{"formula": "monoclinic Ba₂B₂O₅", "sg": "P2₁/c", "case": "(0 0 1)-oriented surface, outermost layer a half-occupied layer of O, subsurface BO, B, BaO₂, Ba, O, O, Ba, BaO₂, B, BO, 2 O and BO, from the bulk band edges", "xc": "HSE06 hybrid DFT", "ionization energy [eV]": 6.0}